MgSc2HfO6 in P-3m1 was studied in r²SCAN, where its cell volume per atom equals 12.2 Å³ per atom.